α-Al2O3, Au atom occupying an Al lattice site, net spin 2 μB at charge 0 and 1 μB at charge -1 by HSE06 => generalised configuration coordinate offset ΔQ between the 0 and -1 charge states 2.84 amu^½ Å, largest single-atom relaxation between charge states 0 and -1 0.17 Å